DFT results

r²SCAN+rVV10 gives an m-HfO$_{2}$ (-101) slab in vacuum (P21/c, 8 cation layers) (at -3% biaxial strain, bare) (remark: not checked against measurements) an average bond length d$_{avg}$ of surface O coordinated to 2 metal atoms of 2.01 Å, a mean Bader charge of 2-coordinate oxygen at the surface of -1.25 e, an average bond length d$_{avg}$ of surface O coordinated to 3 metal atoms of 2.09 Å and a mean Bader charge of 3-coordinate oxygen at the surface of -1.31 e.
r²SCAN+rVV10 predicts that a free-standing (101) film of 8 cation layers cut from non-polar orthorhombic (Pbcn) Hf0.5Zr0.5O2 (indexed on a 4.9 × 5.7 × 5.2 Å cell, Hf and Zr in alternate planes, bare) (remark: not checked against measurements; it may have no barrier to the lower form; only metastable) has a ⟨M–O⟩ bond length of 2-coordinated O at the higher-vacuum-level termination of 2.02 Å, an average Bader charge of 2-fold cation-coordinated oxygen at the higher-vacuum-level surface of -1.26 e, a ⟨M–O⟩ bond length of 3-coordinated O at the higher-vacuum-level termination of 2.13 Å and an average Bader charge of 3-fold cation-coordinated oxygen at the higher-vacuum-level surface of -1.32 e.
r²SCAN+rVV10 predicts that a free-standing (011) film of 8 cation layers cut from polar orthorhombic (Pca21) ZrO2 (polar axis c, 1×2 cell, with 3 × (OH⁻ added on the positive face and H⁺ added on the negative face) per 76 Å² cell) (remark: not checked against measurements; it may have no barrier to the lower form; only metastable) has an avg. O bond length (O CN = 2, positive polar face) of 2.03 Å, an average Bader charge of O_2c on the P+ surface of -1.30 e, an avg. O bond length (O CN = 3, positive polar face) of 2.13 Å, an average Bader charge of O_3c on the P+ surface of -1.31 e, a mean M–(μ_1-OH) distance on the P+ side of 1.96 Å and a mean Bader charge on OH bonded to 1 cation at the positive polar face of -0.65 e.